Calculated properties

According to r2SCAN, Ba$_4$MgAg (space group P4/mmm, No. 123) has a N(E$_F$) of 0.86 per eV per atom.

At the r²SCAN+rVV10 level, delta-GaSe (space group P6$_3$mc, No. 186) shows a single-crystal elastic constant C11 of 104 GPa, a single-crystal elastic constant C12 of 27.8 GPa, a single-crystal elastic constant C13 of 10.0 GPa, a single-crystal elastic constant C33 of 33.5 GPa and a single-crystal elastic constant C44 of 9.1 GPa.

According to r2SCAN, Sc6GeTe3S2 (space group C2/m) has a 5s-projected electron count per Te site in the occupied bands of 1.7, a normalized first moment of the occupied Te 5s projected density of states about E$_F$ of -12.40 eV, a 5p-projected electron count per Te site in the occupied bands of 4.7, a normalized first moment of the occupied Te 5p projected density of states about E$_F$ of -3.99 eV, a 3p-projected electron count per S site in the occupied bands of 4.8 and a normalized first moment of the occupied S 3p projected density of states about E$_F$ of -5.54 eV.

At the r²SCAN+rVV10 level, Cs2Ag2USe4 (space group C2/m) shows a net spin moment of 0.00 μB/atom.

At the r²SCAN+U level, SrFeP$_2$O$_7$ (space group P2$_1$/c, No. 14) shows a VB1–VB2 splitting in the spin channel of the VBM of 0.00 eV.

At the r2SCAN level, Ca4Pu3RuN8 (space group R-3m) shows a maximum ρλ over the transport axes of 454 ×10⁻¹⁶ Ω m² and a degree of transport spin polarisation of 100 %.

According to HSE06, TlSb (space group C2/m, No. 12) has a theoretical band gap including spin-orbit coupling of 0.00 eV.

At the r²SCAN+rVV10 level, La3YSb2 (space group Immm) shows an average QTAIM charge of La of 1.00 e, an average QTAIM charge of Y of 0.87 e and an average QTAIM charge of Sb of -1.93 e.

At the r2SCAN level, Mg$_5$CuAu$_4$ (space group P4/mmm, No. 123) shows an average volume of magnesium atoms by Bader partitioning of 5.7 Å³, an average volume of copper atoms by Bader partitioning of 24.6 Å³ and an average volume of gold atoms by Bader partitioning of 29.3 Å³.

At the r²SCAN+rVV10 level, KLiAg$_2$Cl$_4$ (space group I222, No. 23) shows an average QTAIM charge of K of 0.86 e, an average QTAIM charge of Li of 0.90 e, an average QTAIM charge of Ag of 0.55 e and an average QTAIM charge of Cl of -0.72 e.

According to r2SCAN, VFe$_2$Pd$_9$ (space group P4/mmm, No. 123) has a site-projected magnetic moment of V of 1.55 μB and a site-projected magnetic moment of Fe of 3.60 μB.

According to r2SCAN, HfPd$_4$Au$_5$ (space group P-1, No. 2) has a 5d-projected electron count per Hf site in the occupied bands of 2.7, a normalized first moment of the occupied Hf 5d projected density of states about E$_F$ of -3.65 eV, a 4d-projected electron count per Pd site in the occupied bands of 9.4, a normalized first moment of the occupied Pd 4d projected density of states about E$_F$ of -2.72 eV, a 5d-projected electron count per Au site in the occupied bands of 9.7 and a normalized first moment of the occupied Au 5d projected density of states about E$_F$ of -4.57 eV.

At the r2SCAN level, AgTaP$_2$O$_6$(P$_2$O$_7$) (space group P2$_1$2$_1$2$_1$, No. 19) shows an average QTAIM charge of Ag of 0.81 e, an average QTAIM charge of Ta of 3.18 e, an average QTAIM charge of P of 3.88 e and an average QTAIM charge of O of -1.50 e.

According to r2SCAN, MgZrCu$_3$ (space group Cmcm, No. 63) has an interband contribution to ε$_2$ at 3 eV of 9.6 and an interband contribution to ε$_2$ at 5 eV of 5.7.

According to r²SCAN+rVV10 shifted to the HSE06 gap, C$_{10}$H$_6$Cd$_2$O$_{10}$ (space group C2/c, No. 15) has a principal refractive index at 589 nm (axis inclined 32° to c) of 1.71, a refractive index n$_b$ at 589 nm of 1.90 and a n(589 nm) at 10° from the a axis of 1.93.

According to r2SCAN, Mg4CuIn3 (space group P4/mmm) has a spectral position of the reflectivity minimum of 440 nm and a reflectivity at the dip wavelength of 75 %.

According to r2SCAN, LaMgCuGe2 (space group I-4m2) has a N(E$_F$) of 0.46 per eV per atom.

According to r²SCAN+rVV10, BaCaMgAsP (space group Cmc2$_1$, No. 36) has an average volume of barium atoms by Bader partitioning of 29.5 Å³, an average volume of calcium atoms by Bader partitioning of 14.4 Å³, an average volume of magnesium atoms by Bader partitioning of 7.0 Å³, an average volume of arsenic atoms by Bader partitioning of 41.5 Å³ and an average volume of phosphorus atoms by Bader partitioning of 43.5 Å³.

At the HSE06 level, BaGe(BO$_3$)$_2$ (space group R-3, No. 148) shows a theoretical VBM–CBM gap of 6.14 eV.

At the r2SCAN level, Ti3Cu2Zn3 (space group Immm) shows a logarithmic volume derivative of the magnetic moment of 1.39 and an incompressibility K of 124 GPa.

According to r2SCAN, apatite-type Pb$_5$V$_3$O$_{12}$Cl has a hole effective mass in the ab plane of 1.2 mₑ and a c-axis hole mass m$_h$,c of 1.6 mₑ.

According to r2SCAN, MgZr$_4$C$_2$Bi (space group P-6m2, No. 187) has a Zr 4d partial density of states at the Fermi level per eV per Zr atom of 0.70, a C 2p partial density of states at the Fermi level per eV per C atom of 0.095, a Bi 6s partial density of states at the Fermi level per eV per Bi atom of 0.030 and a Bi 6p partial density of states at the Fermi level per eV per Bi atom of 0.41.

At the r2SCAN level, LiIn$_2$S$_3$Br (space group R-3m, No. 166) shows an average QTAIM charge of Li of 0.89 e, an average QTAIM charge of In of 1.45 e, an average QTAIM charge of S of -1.05 e and an average QTAIM charge of Br of -0.65 e.

According to r²SCAN shifted to the HSE06 gap, GaNbO$_4$ (space group P2/c, No. 13) has a direct absorption onset at α = 1 μm⁻¹ of 4.84 eV, a theoretical absorption edge offset above E$_g$ of 0.16 eV, a direct absorption onset at α = 10 μm⁻¹ of 5.11 eV, a linear absorption coefficient (direct transitions, 589 nm) of 0.00 per μm and a limiting efficiency of a 0.5-micrometre-thick solar cell based on the direct absorption spectrum of 0.0 %.